Computed values

According to DFT-r2SCAN, MnCoAl2 (space group P4/mmm) (remark: metallic, and in good metals electrons carry most of the heat) has an electronic thermal conductivity by Wiedemann Franz at 300 K (PBEsol) of 74 W/(m K), a bulk over shear modulus of 1.31, a longitudinal sound speed of 6.84 km/s, a transverse sound speed of 4.20 km/s, a mean sound speed of 4.64 km/s, a Debye temperature of 595 K and a minimum lattice thermal conductivity of 1.6 W/(m K).
According to DFT-r2SCAN, intermetallic NiRu3Al4 (space group Pmmm) (remark: metallic, and in good metals electrons carry most of the heat) has an electronic thermal conductivity by Wiedemann Franz at 300 K of 79 W/(m K), a bulk over shear modulus of 1.73, a longitudinal sound speed of 7.00 km/s, a transverse sound speed of 4.00 km/s, a mean sound speed of 4.45 km/s, a Debye temperature of 564 K and a minimum lattice thermal conductivity of 1.5 W/(m K).
According to DFT-r2SCAN, scandium tantalum boride (ScTaB4) (space group Immm) (remark: metallic, and in good metals electrons carry most of the heat) has an electronic thermal conductivity by Wiedemann Franz at 300 K of 100 W/(m K), a bulk over shear modulus of 1.01, a longitudinal sound speed of 8.70 km/s, a transverse sound speed of 5.69 km/s, a mean sound speed of 6.23 km/s, a Debye temperature of 880 K and a minimum lattice thermal conductivity of 2.5 W/(m K).
According to DFT-r2SCAN, nickel copper antimonide (NiCuSb) (space group F-43m) (remark: metallic, and in good metals electrons carry most of the heat) has an electronic thermal conductivity by Wiedemann Franz at 300 K of 100 W/(m K), a bulk over shear modulus of 3.95, a longitudinal sound speed of 4.48 km/s, a transverse sound speed of 1.95 km/s, a mean sound speed of 2.20 km/s, a Debye temperature of 259 K and a minimum lattice thermal conductivity of 0.73 W/(m K).